Calculated properties

With r²SCAN, we obtain for Ga substituting for Si at an undissociated screw dislocation in elemental silicon (Si) (Fd3̄m) (Burgers vector 1/2⟨110⟩, line along ⟨110⟩, core structure: glide set, reconstructed with a double period, one defect per 15.4 Å of line) a Ga nearest-neighbour distance at the dislocation core (q = -1) of 2.36 Å, a Löwdin atomic charge of Ga at the dislocation core (defect charge state -1) of -0.23 e, a separation between the most favourable binding site and the centre of the dislocation core in charge state -1 of 1.0 Å and an excess Voronoi volume of its most stable site in the clean dislocation core, for charge state -1 of 4.7 %.

With GGA-PBEsol, we obtain for Ga solute substituting for Ag at the edge dislocation with Burgers vector 1/2⟨110⟩ in metallic silver (Ag) (Fm3̄m) (b = 1/2⟨110⟩, line direction ⟨112⟩, slip plane (111), defect spacing of 9.9 Å along the line) a bulk value of the shortest Ga bond length of 2.85 Å and a net charge on the gallium atom from Löwdin population analysis, in the bulk of -1.29 e.